DFT results

| Formula | Symmetry | Functional | Result |
|---|---|---|---|
| KAu3Sn3 | Pmmn | r2SCAN meta-GGA | elastic constant (C44) 20.5 GPa; elastic constant (C55) 18.1 GPa; elastic constant (C66) 30.8 GPa |
| FrPt(SO4)2 | P-1 | r2SCAN meta-GGA | electron mass (along a) 3.0 m_e |
| BaAu4Sn6 | P-6m2 | r2SCAN meta-GGA | electrons per atom (filled shells, Sn 5p) 2.6; band centre from the Fermi level (filled shells, Sn 5p) -3.62 eV |
| ZnPt3O8 | R-3m | r2SCAN+rVV10 | colour CIELAB (L*) 51; colour CIELAB (a*) 0.00; colour CIELAB (b*) -4; colour CIELAB (C*) 4 |
| RbCeCoF6 | Imma | r2SCAN+U shifted to the HSE06 gap | refractive index at long wavelengths 1.48; electronic permittivity 2.18; refractive index at 589 nm 1.48; birefringence at long wavelengths 0.010; birefringence at 589 nm 0.010; Abbe number 86 |
| K4Tb3YS8 | R-3m | r2SCAN+rVV10 shifted to the HSE06 gap | refractive index at long wavelengths 2.16; electronic permittivity 4.67; refractive index at 589 nm 2.26; birefringence at long wavelengths 0.104; birefringence at 589 nm 0.131; Abbe number 15 |
| YHf4S8 | R-3m | r2SCAN meta-GGA | electrons per atom (filled shells, Y 4d) 2.0; electrons per atom (filled shells, Hf 5d) 2.8; electrons per atom (filled shells, S 3p) 4.6; band centre from the Fermi level (filled shells, S 3p) -4.53 eV |
| Zr3Pd12Ag | P4/mmm | r2SCAN meta-GGA | mean Bader basin volume (Zr) 12.4 Å³; mean Bader basin volume (Pd) 16.8 Å³; mean Bader basin volume (Ag) 15.7 Å³ |